According to rev-vdW-DF2, the elementary step CH3CNC* + O* → CH2CNC* + OH* on Rh(111) (remark: this method missed its lab check) has a barrier height from the separately adsorbed reactants of 1.08 eV. At the r2SCAN+rVV10//rev-vdW-DF2 level, the Langmuir–Hinshelwood step Al(CH$_3$)$_2$* + MoOCl$_4$* → Al(CH$_3$)$_2$Cl* + MoOCl$_3$* on Mo(110) (remark: the same calculation in rev-vdW-DF2 missed its lab check; the path may rise further; only an estimate, as no saddle converged; further bonds break past the saddle) shows a barrier height from the separately adsorbed reactants of 0.50 eV. According to r2SCAN+rVV10//rev-vdW-DF2, the elementary step CH3CNC* + O* → CH2CNC* + OH* on Ru(10-15) (remark: the same calculation in rev-vdW-DF2 missed its lab check) has a barrier height from the separately adsorbed reactants of 1.72 eV. According to optB88-vdW//rev-vdW-DF2, the reaction Al(CH3)3* + TiBr4* → Al(CH3)3Br* + TiBr3* on Al-terminated γ-TiAl(110) (remark: the same calculation in rev-vdW-DF2 missed its lab check; the path may rise further; a much lower path may exist; only an estimate, as no saddle converged) has a barrier height from the separately adsorbed reactants of 2.45 eV.